Computed values

formula, space group, theory, remark, result
KRbGeSe₃, P-1, r2SCAN+rVV10, -, average QTAIM charge of Rb 0.82 e; average QTAIM charge of K 0.82 e; average QTAIM charge of Ge 1.04 e; average QTAIM charge of Se -0.89 e
V₂Pd₃S₈, Pbam, r²SCAN, -, computed direct gap E_g^dir 0.71 eV
NiY₂, C2/m, r²SCAN, -, electric field gradient V_zz at Ni -3.98 ×10²¹ V/m²; asymmetry parameter of the electric field gradient at Ni 0.27; unsigned quadrupole coupling constant (QCC) of Ni 15.6 MHz; highest Ni NQR frequency 7.89 MHz
V₂ZrNa₃Se₆, C2/m, r2SCAN shifted to the HSE06 gap, -, principal index of refraction at λ = 589 nm with vibration direction 15° from c 2.56; principal refractive index at 589 nm (30° from a) 2.60; n(589 nm) at 28° from the b axis 3.09
V₂Ca₄O₉, P-3c1, r²SCAN, elastically unstable, theoretical density 3.61 g/cm^3
GeOF₂, P2₁, r2SCAN+rVV10, -, hole band mass in a direction inclined at 3° to [100] 4.6 m₀; hole effective mass along the b axis 18 m₀; hole effective mass at 3° from the normal to the ab plane 37 m₀
MnZnBi₂O₆, P4mm, r2SCAN+U, -, "electron DOS effective mass 1.6 m₀; N_C (300 K) 5.3e+19 per cm³; energy of the next same-spin conduction band above the lowest conduction band 1.30 eV; effective mass of holes 1.1 m₀; m*_DOS,h 3.9 m₀; effective density of states at the valence band edge at 300 K 1.9e+20 per cm³"
Ag3Ru(NH3)6(CN)6·2H2O, P-1, r2SCAN+rVV10 shifted to the HSE06 gap, -, "computed absorption onset energy minus bandgap 2.32 eV; E_onset (direct absorption, α = 10/μm) 4.76 eV; coefficient of direct absorption for 589 nm light 0.00 per μm; photovoltaic efficiency limit of a 0.5 μm film from direct optical transitions 1.6 %"